Simulation summary

## orthorhombic Mg2CdZnO4 (Amm2)
r²SCAN+rVV10 results
calculated widest gap in the density of states around EF: 1.968 eV
calculated occupied-unoccupied gap: 1.968 eV

## monoclinic Mg2SnSiN4 (C2)
GGA-PBE results
calculated widest gap in the density of states around EF: 2.082 eV
calculated occupied-unoccupied gap: 2.082 eV

## orthorhombic HfSnO4 (Pmn21)
HSE06@PBE results
calculated widest gap in the density of states around EF: 3.776 eV
calculated occupied-unoccupied gap: 3.776 eV

## monoclinic InI (C2/c), Cd_{In} defect, 1 in 14
mBJ results
calculated widest gap in the density of states around EF: 0.756 eV
calculated occupied-unoccupied gap: 0.000 eV